DFT results

Task: estimate the r²SCAN result for MoPt4Cu in C2/m.
Answer: interband ε2 (3 eV) 18 and interband ε2 (5 eV) 6.6

Task: estimate the r²SCAN result for Ni2SiP in P21/c.
Answer: interband ε2 (0.5 eV) 84, interband ε2 (0.75 eV) 31, interband ε2 (1 eV) 20, interband ε2 (1.25 eV) 15, interband ε2 (1.5 eV) 16 and interband ε2 (2 eV) 14

Q: What does r²SCAN give for Au3AlBi2 in Pm?
A: The interband ε2 (0.5 eV) is 70, the interband ε2 (0.75 eV) is 68, the interband ε2 (1 eV) is 51, the interband ε2 (1.25 eV) is 40, the interband ε2 (1.5 eV) is 43 and the interband ε2 (2 eV) is 31.

Task: estimate the r²SCAN result for Ba2RhPtIn6 in Immm.
Answer: interband ε2 (3 eV) 11 and interband ε2 (5 eV) 4.3

Task: estimate the r²SCAN result for Sr2MgPt2In3 in Cm.
Answer: interband ε2 (0.5 eV) 67, interband ε2 (0.75 eV) 34, interband ε2 (1 eV) 29, interband ε2 (1.25 eV) 20, interband ε2 (1.5 eV) 20 and interband ε2 (2 eV) 12

Task: estimate the r²SCAN result for Sr2NiZn3Ge4 in P-4m2.
Answer: interband ε2 (3 eV) 9.9 and interband ε2 (5 eV) 8.6

Q: What does r²SCAN give for ScMg2Rh5P2 in P4/mbm?
A: The interband ε2 (3 eV) is 13 and the interband ε2 (5 eV) is 8.2.

Task: estimate the r²SCAN result for LaCu2ZnAl in I-4m2.
Answer: interband ε2 (3 eV) 8.4 and interband ε2 (5 eV) 6.8

Task: estimate the r2SCAN+rVV10 result for C in R-3m.
Answer: interband ε2 (3 eV) 5.1 and interband ε2 (5 eV) 3.5

Q: What does r2SCAN+rVV10 give for CsTl2Br4 in Cmcm?
A: The interband ε2 (3 eV) is 0.79 and the interband ε2 (5 eV) is 4.4.

Q: What does r²SCAN give for Mg2IrIn in P63/mmc?
A: The interband ε2 (3 eV) is 7.9 and the interband ε2 (5 eV) is 6.5.

Task: estimate the r²SCAN result for Ca3Au3Ga2 in Cmcm.
Answer: interband ε2 (0.5 eV) 80, interband ε2 (0.75 eV) 50, interband ε2 (1 eV) 40, interband ε2 (1.25 eV) 28, interband ε2 (1.5 eV) 25 and interband ε2 (2 eV) 15

Task: estimate the r²SCAN result for CoAl3 in Pnma.
Answer: interband ε2 (0.5 eV) 29, interband ε2 (0.75 eV) 26, interband ε2 (1 eV) 23, interband ε2 (1.25 eV) 26, interband ε2 (1.5 eV) 23 and interband ε2 (2 eV) 18

Q: What does r²SCAN give for La2Pt3AuSi4 in P-4m2?
A: The interband ε2 (0.5 eV) is 50, the interband ε2 (0.75 eV) is 27, the interband ε2 (1 eV) is 24, the interband ε2 (1.25 eV) is 20, the interband ε2 (1.5 eV) is 15 and the interband ε2 (2 eV) is 13.

Q: What does r²SCAN give for Sr2ScPt4Zn3 in P-4m2?
A: The interband ε2 (3 eV) is 9.8 and the interband ε2 (5 eV) is 6.3.

Task: estimate the r²SCAN result for In7Ga4 in P-6m2.
Answer: interband ε2 (3 eV) 7.4 and interband ε2 (5 eV) 1.5

Task: estimate the r²SCAN result for Rh4GaSi3 in R3.
Answer: interband ε2 (0.5 eV) 20, interband ε2 (0.75 eV) 20, interband ε2 (1 eV) 26, interband ε2 (1.25 eV) 15, interband ε2 (1.5 eV) 13 and interband ε2 (2 eV) 11

Task: estimate the r²SCAN result for Nb6AuAl in Pm-3.
Answer: interband ε2 (3 eV) 21 and interband ε2 (5 eV) 9.2

Task: estimate the r²SCAN result for Sc4Te3Se in Cmmm.
Answer: interband ε2 (0.5 eV) 18, interband ε2 (0.75 eV) 35, interband ε2 (1 eV) 25, interband ε2 (1.25 eV) 15, interband ε2 (1.5 eV) 9.6 and interband ε2 (2 eV) 4.9

Q: What does r²SCAN give for MgRhZn2 in I4/mmm?
A: The interband ε2 (3 eV) is 13 and the interband ε2 (5 eV) is 8.2.

Task: estimate the r²SCAN result for ZrNb2Sb in Cmcm.
Answer: interband ε2 (0.5 eV) 73, interband ε2 (0.75 eV) 49, interband ε2 (1 eV) 36, interband ε2 (1.25 eV) 32, interband ε2 (1.5 eV) 27 and interband ε2 (2 eV) 21

Q: What does r²SCAN give for Sr2Mg5As3N2 in I4/mmm?
A: The interband ε2 (3 eV) is 5.5 and the interband ε2 (5 eV) is 8.7.

Task: estimate the r²SCAN result for ScPd8Bi2 in C2/m.
Answer: interband ε2 (0.5 eV) 78, interband ε2 (0.75 eV) 56, interband ε2 (1 eV) 38, interband ε2 (1.25 eV) 31, interband ε2 (1.5 eV) 29 and interband ε2 (2 eV) 23

Task: estimate the r²SCAN result for Ta3Ru5 in Pbam.
Answer: interband ε2 (0.5 eV) 62, interband ε2 (0.75 eV) 49, interband ε2 (1 eV) 35, interband ε2 (1.25 eV) 24, interband ε2 (1.5 eV) 24 and interband ε2 (2 eV) 26

Task: estimate the r²SCAN result for ScPt9In2 in P4/mmm.
Answer: interband ε2 (3 eV) 15 and interband ε2 (5 eV) 7.8

Q: What does r²SCAN give for LaAg3Al2 in P6/mmm?
A: The interband ε2 (0.5 eV) is 96, the interband ε2 (0.75 eV) is 34, the interband ε2 (1 eV) is 26, the interband ε2 (1.25 eV) is 18, the interband ε2 (1.5 eV) is 18 and the interband ε2 (2 eV) is 17.

Task: estimate the r²SCAN result for Y2AuGa8 in P4/mmm.
Answer: interband ε2 (0.5 eV) 130, interband ε2 (0.75 eV) 69, interband ε2 (1 eV) 44, interband ε2 (1.25 eV) 36, interband ε2 (1.5 eV) 32 and interband ε2 (2 eV) 31

Task: estimate the r²SCAN result for NbV2Ir in Ama2.
Answer: interband ε2 (0.5 eV) 78, interband ε2 (0.75 eV) 87, interband ε2 (1 eV) 59, interband ε2 (1.25 eV) 45, interband ε2 (1.5 eV) 49 and interband ε2 (2 eV) 39

Task: estimate the r²SCAN result for MgNiRuSn in F-43m.
Answer: interband ε2 (3 eV) 9.5 and interband ε2 (5 eV) 7.4

Q: What does r²SCAN give for YRh3Cu2 in P6/mmm?
A: The interband ε2 (0.5 eV) is 96, the interband ε2 (0.75 eV) is 69, the interband ε2 (1 eV) is 66, the interband ε2 (1.25 eV) is 51, the interband ε2 (1.5 eV) is 34 and the interband ε2 (2 eV) is 24.

Task: estimate the r²SCAN result for Ag3Zn4Ga2 in P3m1.
Answer: interband ε2 (0.5 eV) 137, interband ε2 (0.75 eV) 107, interband ε2 (1 eV) 60, interband ε2 (1.25 eV) 39, interband ε2 (1.5 eV) 33 and interband ε2 (2 eV) 22

Q: What does r2SCAN+rVV10 give for Ba2SrSnO in Imma?
A: The interband ε2 (3 eV) is 8.8 and the interband ε2 (5 eV) is 5.7.